First-principles data

We ran HSE on oxygen interstitial near the heterointerface of an amorphous HfO2 film on amorphous In3GaZn2O8 (1.0 Å into the amorphous HfO2 from interface 1, bonded to 1 In + 2 O at charge +2, bonded to 1 Hf + 1 In + 1 Zn at charge -2) (remark: one site in one model; the glass itself may hold the carrier; this method missed its lab check) and found that its (0/-2) charge transition level above the VBM of amorphous In3GaZn2O8 is 1.60 eV, its E_c − E(0/-2), amorphous In3GaZn2O8 is 0.67 eV, its (0/-2) charge transition level above the VBM of amorphous HfO2 is 2.02 eV and its E_c − E(0/-2), amorphous HfO2 is 3.53 eV. We ran r²SCAN on Al on In's site with added H near the interface of amorphous Al2O3 on amorphous In3GaZn2O8 (0.1 Å into the amorphous Al2O3 from interface 1) (remark: one site in one model; one charge is only metastable; includes a wider rearrangement of the stack; the same calculation in HSE06 missed its lab check) and found that its (+1/-1) charge transition level above the VBM of amorphous In3GaZn2O8 is 2.49 eV.